Calculated properties

Mn5Si3-type Y5Si3 / r²SCAN+rVV10 / elongation of the crystal's equilibrium form 1 / equilibrium morphology flatness 1.22 / largest {hkl} Wulff area fraction 24 % / average surface energy γ_avg of the Wulff particle 1.469 J m-2 / formation energy at a particle size of 5 nm -0.524 eV atom⁻¹ / degree of sphericity of the equilibrium crystal habit 0.97
monoclinic Cu2ZnSnTeSe3 (Cm) / r²SCAN+rVV10 / elongation of the crystal's equilibrium form 1.02 / equilibrium morphology flatness 1.14 / largest {hkl} Wulff area fraction 18 % / average surface energy γ_avg of the Wulff particle 0.53 J m-2 / formation energy at a particle size of 5 nm -0.293 eV atom⁻¹ / degree of sphericity of the equilibrium crystal habit 0.95
tetragonal Ba-Pt-In compound BaPt2In2 (I4/mmm) / r²SCAN+rVV10 / elongation of the crystal's equilibrium form 1.03 / equilibrium morphology flatness 1 / largest {hkl} Wulff area fraction 42 % / average surface energy γ_avg of the Wulff particle 0.98 J m-2 / formation energy at a particle size of 5 nm -0.588 eV atom⁻¹ / degree of sphericity of the equilibrium crystal habit 0.96
double perovskite Sr2CaReO6 / r²SCAN / elongation of the crystal's equilibrium form 1.06 / equilibrium morphology flatness 1.03 / largest {hkl} Wulff area fraction 21 % / average surface energy γ_avg of the Wulff particle 1.09 J m-2 / formation energy at a particle size of 5 nm -2.639 eV atom⁻¹ / degree of sphericity of the equilibrium crystal habit 0.95